{"formula": "slab of hexagonal wurtzite GaN(0001) in contact on both sides with the B-terminated surface of short-circuited ZrB₂(0001) electrodes", "case": "8 cation planes in the film, lattice mismatch taken up by straining the AlB₂-type ZrB₂, sharp-interface monodomain model", "xc": "r2SCAN+rVV10", "remark": "not checked against measurements; a band edge is near the Fermi level in r2SCAN+rVV10, so carriers may spill into the film", "out-of-plane polarization Pz of the film's central structure, evaluated at zero field with the nonpolar layered hexagonal phase as the reference [μC/cm2]": 136.8}
{"formula": "IrAl(001)/KNbO₃(001)/IrAl(001) capacitor (P4mm film, Ir-terminated electrodes) under short-circuit boundary conditions", "case": "film: 17 cation layers, termination: NbO₂, electrodes: IrAl (CsCl prototype) strained to the film, model: abrupt single-domain", "xc": "r2SCAN+rVV10", "remark": "not checked against measurements; the electrode is strained by up to 6.1%; carriers spilled into the film in r2SCAN+rVV10, so barriers and fields reflect a pinned band edge, not the interface", "out-of-plane polarization of the mid-film structure, evaluated at zero field [μC/cm2]": 28.8}
{"formula": "short-circuited Mo(110)/Hf₀.₅Zr₀.₅O₂(001)/Mo(110) capacitor with a polar Pca2_1 film", "case": "8 cation planes thick, ordered alloy, bcc Mo strained to fit the film, abrupt single-domain model, polarization counted from cubic fluorite, with 1/2 O removed for each outermost cation at its top interface, polarized away from the top interface", "xc": "r2SCAN+rVV10", "remark": "not checked against measurements", "polarisation perpendicular to the film for its central atomic structure at E = 0, relative to Fm-3m fluorite [μC/cm2]": 55.0, "mid-film electric displacement [μC/cm2]": 54.9, "εzz at the film center (relative to bulk at the same in-plane lattice) [%]": -0.1, "bulk-averaged out-of-plane polar cation–anion offset Δz_bulk [Å]": 0.29}
{"formula": "slab of hexagonal wurtzite GaN(0001) in contact on both sides with the (0001) surface of short-circuited rhenium electrodes", "case": "8 cation planes thick, hcp Re strained to fit the film, abrupt single-domain model", "xc": "r2SCAN+rVV10", "remark": "not checked against measurements", "out-of-plane polarization Pz of the film's central structure, evaluated at zero field with the nonpolar layered hexagonal phase as the reference [μC/cm2]": 136.0, "mid-film electric displacement [μC/cm2]": 138.6, "εzz at the film center (relative to bulk at the same in-plane lattice) [%]": 0.0, "bulk-averaged out-of-plane polar cation–anion offset Δz_bulk [Å]": 0.64}
{"formula": "wurtzite Al₀.₆₇Sc₀.₃₃N (0001) film sandwiched between short-circuited SrO-terminated SrNbO₃(001) electrodes", "case": "8 cation planes thick, ordered alloy with zigzag chains of the rarer cation, cubic perovskite SrNbO3 strained to fit the film, abrupt single-domain model", "xc": "r2SCAN+rVV10", "remark": "not checked against measurements; an electrode reconstructed; carriers spilled into the film in r2SCAN+rVV10, so barriers and fields reflect a pinned band edge, not the interface", "out-of-plane polarization Pz of the film's central structure, evaluated at zero field with the nonpolar layered hexagonal phase as the reference [μC/cm2]": 81.5, "mid-film electric displacement [μC/cm2]": 74.4}
{"formula": "orthorhombic (Pca2_1) Hf₀.₅Zr₀.₅O₂(001) ferroelectric capacitor with Ti-terminated TiN(111) electrodes at zero bias", "case": "cation-ordered alloy, 8 cation planes thick, rocksalt TiN coherently strained to the film, sharp interfaces, no domain walls, P with respect to cubic fluorite, fluorine excess of 1/2 per outermost cation at the upper interface, P away from that interface", "xc": "r2SCAN+rVV10", "remark": "not checked against measurements", "polarisation perpendicular to the film for its central atomic structure at E = 0, relative to Fm-3m fluorite [μC/cm2]": 52.9, "mid-film electric displacement [μC/cm2]": 52.8, "εzz at the film center (relative to bulk at the same in-plane lattice) [%]": 0.1, "bulk-averaged out-of-plane polar cation–anion offset Δz_bulk [Å]": 0.29}
{"formula": "a shorted capacitor of wurtzite Al0.75Sc0.25N (0001) between N-ended ZrN(111) electrodes", "case": "8 cation planes thick, ordered alloy with zigzag chains of the rarer cation, rock-salt ZrN strained to fit the film, single domain", "xc": "r2SCAN+rVV10", "remark": "not checked against measurements; an electrode reconstructed; an interface reacted", "out-of-plane polarization Pz of the film's central structure, evaluated at zero field with the nonpolar layered hexagonal phase as the reference [μC/cm2]": 113.3, "mid-film electric displacement [μC/cm2]": 111.8, "εzz at the film center (relative to bulk at the same in-plane lattice) [%]": -0.3}
{"formula": "Al(111)/w-ZnO(0001)/Al(111) capacitor in short circuit", "case": "8 cation planes thick, fcc Al strained to fit the film, single domain", "xc": "r2SCAN+rVV10", "remark": "not checked against measurements; an electrode reconstructed; an interface reacted; carriers spilled into the film in r2SCAN+rVV10, so barriers and fields reflect a pinned band edge, not the interface", "out-of-plane polarization Pz of the film's central structure, evaluated at zero field with the nonpolar layered hexagonal phase as the reference [μC/cm2]": 85.5}
{"formula": "tetragonal PbTiO₃(001) thin film (space group P4mm) with copper (001) top and bottom electrodes shorted together", "case": "17 cation planes thick, ending in PbO, fcc Cu strained to fit the film, abrupt single-domain model", "xc": "r2SCAN+rVV10", "remark": "not checked against measurements; the electrode is strained by up to 8.7%; a band edge is near the Fermi level in r2SCAN+rVV10, so carriers may spill into the film", "out-of-plane polarization of the mid-film structure, evaluated at zero field [μC/cm2]": 77.3, "mid-film electric displacement [μC/cm2]": 75.4}
{"formula": "a shorted capacitor of monoclinic (P21/c) Hf0.5Zr0.5O2 (001) between W(110) electrodes", "case": "8 cation planes thick, ordered alloy, clamped to the polar phase's lattice, twofold axis a along the polar phase's long axis, bcc W strained to fit the film, abrupt single-domain model", "xc": "r2SCAN+rVV10", "remark": "not checked against measurements", "polarisation perpendicular to the film for its central atomic structure at E = 0, relative to Fm-3m fluorite [μC/cm2]": 0.0, "mid-film electric displacement [μC/cm2]": 0.0, "εzz at the film center (relative to bulk at the same in-plane lattice) [%]": 0.4}
{"formula": "Al(111)/w-Al₀.₆₇Sc₀.₃₃N(0001)/Al(111) capacitor in short circuit", "case": "8 cation planes thick, ordered alloy with zigzag chains of the rarer cation, fcc Al strained to fit the film, abrupt single-domain model, with 1/3 N added for each outermost cation at its top interface, polarized toward the top interface", "xc": "r2SCAN+rVV10", "remark": "not checked against measurements; an electrode reconstructed", "out-of-plane polarization Pz of the film's central structure, evaluated at zero field with the nonpolar layered hexagonal phase as the reference [μC/cm2]": 106.4, "mid-film electric displacement [μC/cm2]": 106.4, "εzz at the film center (relative to bulk at the same in-plane lattice) [%]": 0.1}
{"formula": "slab of hexagonal wurtzite Al₀.₆₇Sc₀.₃₃N(0001) in contact on both sides with the Ti-terminated surface of short-circuited TiB₂(0001) electrodes", "case": "single-domain ordered alloy film of 8 cation planes, less abundant cation in zigzag chains, atomically sharp contacts to AlB₂-type TiB₂ strained to the film", "xc": "r2SCAN+rVV10", "remark": "not checked against measurements; the electrode is strained by up to 6.8%", "out-of-plane polarization Pz of the film's central structure, evaluated at zero field with the nonpolar layered hexagonal phase as the reference [μC/cm2]": 113.3, "εzz at the film center (relative to bulk at the same in-plane lattice) [%]": 0.9}
{"formula": "short-circuited Mo(110)/HfO₂(001)/Mo(110) capacitor with a polar Pca2_1 film", "case": "8-cation-layer film, bcc-Mo strained to the film lattice, abrupt monodomain model, polarization referenced to the cubic fluorite phase", "xc": "r2SCAN+rVV10", "remark": "not checked against measurements", "polarisation perpendicular to the film for its central atomic structure at E = 0, relative to Fm-3m fluorite [μC/cm2]": 57.8, "mid-film electric displacement [μC/cm2]": 58.4, "εzz at the film center (relative to bulk at the same in-plane lattice) [%]": -0.2, "bulk-averaged out-of-plane polar cation–anion offset Δz_bulk [Å]": 0.29}
{"formula": "a shorted capacitor of polar (Pca21) ZrO2 (001) between Ta(110) electrodes", "case": "8 cation planes thick, bcc Ta strained to fit the film, abrupt single-domain model, polarization counted from cubic fluorite", "xc": "r2SCAN+rVV10", "remark": "not checked against measurements", "polarisation perpendicular to the film for its central atomic structure at E = 0, relative to Fm-3m fluorite [μC/cm2]": 58.0, "mid-film electric displacement [μC/cm2]": 58.5, "εzz at the film center (relative to bulk at the same in-plane lattice) [%]": -0.3, "bulk-averaged out-of-plane polar cation–anion offset Δz_bulk [Å]": 0.29}
{"formula": "w-GaN(0001) parallel-plate capacitor (RuAl(110) plates, shorted, V = 0)", "case": "8 cation planes in the film, lattice mismatch taken up by straining the CsCl-type RuAl, sharp-interface monodomain model", "xc": "r2SCAN+rVV10", "remark": "not checked against measurements; the electrode is strained by up to 7.6%", "out-of-plane polarization Pz of the film's central structure, evaluated at zero field with the nonpolar layered hexagonal phase as the reference [μC/cm2]": 134.8, "mid-film electric displacement [μC/cm2]": 135.9, "εzz at the film center (relative to bulk at the same in-plane lattice) [%]": -0.1}
{"formula": "tetragonal BaTiO₃(001) thin film (space group P4mm) with iron (001) top and bottom electrodes shorted together", "case": "17 cation planes with BaO outermost, Fe in the bcc structure strained to the film's in-plane cell, sharp-interface monodomain model", "xc": "r2SCAN+rVV10", "remark": "not checked against measurements; carriers spilled into the film in r2SCAN+rVV10, so barriers and fields reflect a pinned band edge, not the interface", "out-of-plane polarization of the mid-film structure, evaluated at zero field [μC/cm2]": 24.6}
{"formula": "a shorted capacitor of wurtzite Al0.67Sc0.33N (0001) between Pt(111) electrodes", "case": "8 cation planes thick, ordered alloy with zigzag chains of the rarer cation, fcc Pt strained to fit the film, abrupt single-domain model, with 1/3 N removed and 1/3 O added for each outermost cation at its top interface, polarized away from the top interface", "xc": "r2SCAN+rVV10", "remark": "not checked against measurements", "out-of-plane polarization Pz of the film's central structure, evaluated at zero field with the nonpolar layered hexagonal phase as the reference [μC/cm2]": 107.7, "mid-film electric displacement [μC/cm2]": 108.3, "εzz at the film center (relative to bulk at the same in-plane lattice) [%]": 0.1, "bulk-averaged out-of-plane polar cation–anion offset Δz_bulk [Å]": 0.50}
{"formula": "short-circuited NbN(111)/wz-GaN(0001)/NbN(111) heterostructure with each electrode terminated by its Nb plane", "case": "thickness 8 cation planes, NaCl-type NbN strained to the film, monodomain", "xc": "r2SCAN+rVV10", "remark": "not checked against measurements; an interface reacted; a band edge is near the Fermi level in r2SCAN+rVV10, so carriers may spill into the film", "out-of-plane polarization Pz of the film's central structure, evaluated at zero field with the nonpolar layered hexagonal phase as the reference [μC/cm2]": 132.7, "mid-film electric displacement [μC/cm2]": 131.4}
{"formula": "MFM capacitor at 0 V (ferroelectric: Pca21 HfO₂ (111), both electrodes: Si-terminated NiSi₂ (111))", "case": "idealized single-domain stack with sharp interfaces, film of 6 cation planes, its in-plane lattice imposed on NiSi₂ (CaF2 prototype), polarization taken as the change from cubic fluorite", "xc": "r2SCAN+rVV10", "remark": "not checked against measurements; the electrode is strained by up to 6.5%", "polarisation perpendicular to the film for its central atomic structure at E = 0, relative to Fm-3m fluorite [μC/cm2]": 37.0, "mid-film electric displacement [μC/cm2]": 38.5, "εzz at the film center (relative to bulk at the same in-plane lattice) [%]": 0.0}
{"formula": "a shorted capacitor of wurtzite AlN (0001) between Al(111) electrodes", "case": "6 cation planes thick, fcc Al strained to fit the film, abrupt single-domain model", "xc": "r2SCAN+rVV10", "remark": "not checked against measurements; the film is so thin that its interfaces distort its middle; an electrode reconstructed", "out-of-plane polarization Pz of the film's central structure, evaluated at zero field with the nonpolar layered hexagonal phase as the reference [μC/cm2]": 135.6, "mid-film electric displacement [μC/cm2]": 135.9, "εzz at the film center (relative to bulk at the same in-plane lattice) [%]": 0.1}
{"formula": "slab of hexagonal wurtzite Al₀.₆₇Sc₀.₃₃N(0001) in contact on both sides with the (0001) surface of short-circuited hafnium electrodes", "case": "single-domain film of 8 cation layers, zigzag-chain ordering of the minority cation, hcp Hf coherently strained to the film", "xc": "r2SCAN+rVV10", "remark": "not checked against measurements; an interface reacted; a band edge is near the Fermi level in r2SCAN+rVV10, so carriers may spill into the film", "out-of-plane polarization Pz of the film's central structure, evaluated at zero field with the nonpolar layered hexagonal phase as the reference [μC/cm2]": 107.9, "mid-film electric displacement [μC/cm2]": 110.0}
{"formula": "SrRuO₃/t-BaTiO₃ (P4mm)/SrRuO₃ (001) junction with RuO₂-terminated electrodes at zero bias (short circuit)", "case": "17 cation planes thick, ending in BaO, cubic perovskite SrRuO3 strained to fit the film, abrupt single-domain model, with Sr in place of all the outermost cations at its top interface, polarized away from the top interface", "xc": "r2SCAN+rVV10", "remark": "not checked against measurements", "out-of-plane polarization of the mid-film structure, evaluated at zero field [μC/cm2]": 20.0, "εzz at the film center (relative to bulk at the same in-plane lattice) [%]": -1.1, "bulk-averaged out-of-plane polar cation–anion offset Δz_bulk [Å]": 0.14}
{"formula": "short-circuited Pd(111)/Hf₀.₅Zr₀.₅O₂(001)/Pd(111) capacitor with a polar Pca2_1 film", "case": "8 cation layers, ordered cation arrangement, fcc palladium pseudomorphic to the film, single ferroelectric domain, abrupt junctions, P relative to centrosymmetric cubic fluorite", "xc": "r2SCAN+rVV10", "remark": "not checked against measurements; the electrode is strained by up to 5.4%", "polarisation perpendicular to the film for its central atomic structure at E = 0, relative to Fm-3m fluorite [μC/cm2]": 60.7, "mid-film electric displacement [μC/cm2]": 61.5, "εzz at the film center (relative to bulk at the same in-plane lattice) [%]": -0.3}
{"formula": "a shorted capacitor of tetragonal (P4mm) PbTiO3 (001) between RuO2-ended SrRuO3(001) electrodes", "case": "17 cation planes thick, ending in PbO, cubic perovskite SrRuO3 strained to fit the film, abrupt single-domain model, with Sr in place of all the outermost cations at its top interface, polarized away from the top interface", "xc": "r2SCAN+rVV10", "remark": "not checked against measurements; a band edge is near the Fermi level in r2SCAN+rVV10, so carriers may spill into the film", "out-of-plane polarization of the mid-film structure, evaluated at zero field [μC/cm2]": 53.8}
{"formula": "short-circuited TiN(111)/wz-Al₀.₆₇Sc₀.₃₃N(0001)/TiN(111) heterostructure with each electrode terminated by its Ti plane", "case": "6-cation-plane alloy slab with ordered zigzag chains of the minor cation, TiN in the NaCl structure epitaxially strained to the slab, atomically abrupt contacts, no domain walls", "xc": "r2SCAN+rVV10", "remark": "not checked against measurements; the electrode is strained by up to 5.6%; the film is so thin that its interfaces distort its middle", "out-of-plane polarization Pz of the film's central structure, evaluated at zero field with the nonpolar layered hexagonal phase as the reference [μC/cm2]": 112.9, "mid-film electric displacement [μC/cm2]": 118.5, "εzz at the film center (relative to bulk at the same in-plane lattice) [%]": 0.9}
{"formula": "MFM capacitor at 0 V (ferroelectric: Pca21 ZrO₂ (001), both electrodes: Si-terminated CoSi₂ (001))", "case": "idealized single-domain stack with sharp interfaces, film of 8 cation planes, its in-plane lattice imposed on CoSi₂ (CaF2 prototype), polarization taken as the change from cubic fluorite", "xc": "r2SCAN+rVV10", "remark": "not checked against measurements", "polarisation perpendicular to the film for its central atomic structure at E = 0, relative to Fm-3m fluorite [μC/cm2]": 55.3, "mid-film electric displacement [μC/cm2]": 55.2, "εzz at the film center (relative to bulk at the same in-plane lattice) [%]": -0.1, "bulk-averaged out-of-plane polar cation–anion offset Δz_bulk [Å]": 0.29}
{"formula": "shorted Hf₀.₅Zr₀.₅O₂ FeCAP (Pca21 phase, (001) orientation) with RuAl(110) on both sides", "case": "film thickness 8 cation planes, chemically ordered alloy, CsCl-structured RuAl strained in-plane to match the film, atomically sharp interfaces, single-domain state, P measured from cubic fluorite", "xc": "r2SCAN+rVV10", "remark": "not checked against measurements", "polarisation perpendicular to the film for its central atomic structure at E = 0, relative to Fm-3m fluorite [μC/cm2]": 54.7, "mid-film electric displacement [μC/cm2]": 54.3, "εzz at the film center (relative to bulk at the same in-plane lattice) [%]": -0.1, "bulk-averaged out-of-plane polar cation–anion offset Δz_bulk [Å]": 0.29}
{"formula": "Cr(111)/Pca2_1-Hf₀.₅Zr₀.₅O₂(111)/Cr(111) junction in short circuit", "case": "6 cation layers, ordered cation arrangement, mismatch taken up by straining the bcc Cr, abrupt interfaces, no domain walls, P = 0 taken at cubic fluorite", "xc": "r2SCAN+rVV10", "remark": "not checked against measurements; the electrode is strained by up to 6.0%", "polarisation perpendicular to the film for its central atomic structure at E = 0, relative to Fm-3m fluorite [μC/cm2]": 37.9, "εzz at the film center (relative to bulk at the same in-plane lattice) [%]": -0.2}
{"formula": "V(001)/w-Al₀.₆₇Sc₀.₃₃N(0001)/V(001) capacitor in short circuit", "case": "8 cation planes thick, ordered alloy with zigzag chains of the rarer cation, bcc V strained to fit the film, single domain", "xc": "r2SCAN+rVV10", "remark": "not checked against measurements; the electrode is strained by up to 5.4%; an interface reacted; a band edge is near the Fermi level in r2SCAN+rVV10, so carriers may spill into the film", "out-of-plane polarization Pz of the film's central structure, evaluated at zero field with the nonpolar layered hexagonal phase as the reference [μC/cm2]": 101.6, "mid-film electric displacement [μC/cm2]": 99.2}
{"formula": "short-circuited CoSi₂(111)/wz-GaN(0001)/CoSi₂(111) heterostructure with each electrode terminated by its Si plane", "case": "8 cation layers in the film, CoSi₂ (CaF2 prototype) strained to the film's in-plane lattice, sharp-interface monodomain model", "xc": "r2SCAN+rVV10", "remark": "not checked against measurements; an electrode reconstructed; a band edge is near the Fermi level in r2SCAN+rVV10, so carriers may spill into the film", "out-of-plane polarization Pz of the film's central structure, evaluated at zero field with the nonpolar layered hexagonal phase as the reference [μC/cm2]": 136.1, "mid-film electric displacement [μC/cm2]": 138.7}
{"formula": "orthorhombic (Pca2_1) ZrO₂(001) ferroelectric capacitor with Hf-terminated HfN(111) electrodes at zero bias", "case": "thickness: 8 cation planes, electrodes: HfN (B1) strained to the film, model: abrupt single-domain, P reference: cubic fluorite", "xc": "r2SCAN+rVV10", "remark": "not checked against measurements; a band edge is near the Fermi level in r2SCAN+rVV10, so carriers may spill into the film", "polarisation perpendicular to the film for its central atomic structure at E = 0, relative to Fm-3m fluorite [μC/cm2]": 43.6, "mid-film electric displacement [μC/cm2]": 41.6}
{"formula": "short-circuited Ru(0001)/Hf₀.₅Zr₀.₅O₂(111)/Ru(0001) capacitor with a polar Pca2_1 film", "case": "6 cation planes thick, ordered alloy, hcp Ru strained to fit the film, abrupt single-domain model, polarization counted from cubic fluorite, with 1/4 O removed for each outermost cation at its top interface, polarized toward the top interface", "xc": "r2SCAN+rVV10", "remark": "not checked against measurements", "polarisation perpendicular to the film for its central atomic structure at E = 0, relative to Fm-3m fluorite [μC/cm2]": 33.2, "mid-film electric displacement [μC/cm2]": 33.4, "εzz at the film center (relative to bulk at the same in-plane lattice) [%]": 0.0, "bulk-averaged out-of-plane polar cation–anion offset Δz_bulk [Å]": 0.17}